Computed values

We ran r2SCAN+D4 on an Al₂SiS₂(01-14) slab [P-3m1] (remark: perhaps lowered by a distortion) and found that its surface energy γ is 1.0 J/m^2. We ran r2SCAN+rVV10 on Ba₃Ge₄Te [R3c] and found that its heat of formation is -0.9 eV per atom. When BiFe(BO3)2 [R-3] is calculated with hybrid DFT (HSE06), the calculated Eg^dir is 3.22 eV, the volumetric mass density is 5.87 g/cm^3 and the decomposition energy (negative if stable) is 25 meV/atom. We ran DFT (r2SCAN) on the (001) surface of NdScGe [I4/mmm] and found that its surface energy γ is 0.8 J/m^2. When NiPd₃Pt₂ [P4/mmm] is calculated with DFT (r2SCAN), the bulk modulus B is 212 GPa. We ran DFT (r2SCAN) on Li₁₂Mg₅Zn₄S₁₅ [Imm2] and found that its bulk modulus B is 56 GPa. We ran r2SCAN+rVV10 on LaSb₂Se [P4/nmm] and found that its volume is 28 A^3/atom. When Ti₄Si₂N₃ [P6₃/mmc] is calculated with DFT (r2SCAN), the magnetization M is 0.0 μB/atom. We ran r2SCAN+D4 on BiCd₂Br₂ [P2₁/c] and found that its heat of formation is -0.6 eV per atom. When Ba₄Nb₁₂O₁₉ [Pmmm] is calculated with DFT (r2SCAN), the volume is 13 A^3/atom. We ran GW (G₀W₀@r2SCAN) on magnesium orthovanadate (Mg₃V₂O₈) [Cmce] and found that its calculated energy gap is 5.9 eV. As measured, Mg3V2O8 (Cmce) has an optical gap of 3.85 eV (fundamental absorption boundary, optical absorption). We ran r2SCAN+rVV10 on a CsYO₂(10-14) slab [R-3m] and found that its surface energy γ is 0.6 J/m^2. When BiAsSe₃ [P2₁/c] is calculated with r2SCAN+D4, the bulk modulus B is 21 GPa. When Lu2BeS4 [Pnma] is calculated with DFT (r2SCAN), the volumetric mass density is 5.39 g/cm^3, the decomposition energy (negative if stable) is 25 meV/atom and the cohesive energy is 5.45 eV per atom. When a LiCoP(101) slab [Pnma] (nonmagnetic calculation) is calculated with DFT (r2SCAN), the E_vac − EF is 3.5 eV. When Cs₂Rh₄SiAs₃ [Amm2] is calculated with DFT (r2SCAN), the volume is 24 A^3/atom. We ran DFT (r2SCAN) on Ti₂₅Mo₅N₂₉ [P4/m] and found that its heat of formation is -1.7 eV per atom. We ran r2SCAN+rVV10 on CaHg₂F₆ [P-62m] and found that its magnetization M is 0.0 μB/atom. When H in an interstitial position (Hᵢ) in Ga₄Al₅Sb₉ [P3m1] is calculated with the study of a defect (r2SCAN+rVV10, against HSE06's band edges), the defect formation energy at mid-gap under the most favorable growth conditions is 1.62 eV. When ThZr₂O₆ [P-31m] is calculated with DFT (r2SCAN), the magnetization M is 0.0 μB/atom. When Na₂RaBa₂HgAs₂S₂ [P-3m1] is calculated with DFT (r2SCAN), the magnetization M is 0.0 μB/atom. We ran DFT (r2SCAN) on TlTa₆Se₈ [P-6] and found that its heat of formation is -0.8 eV per atom. When Li₆Ba₈Mg₂NF₂₃ [Imm2] is calculated with hybrid DFT (HSE06), the calculated energy gap is 3.4 eV. We ran DFT (r2SCAN) on Cd2Ta2O7 [Fd-3m] and found that its magnetization M is 0.0 μB/atom.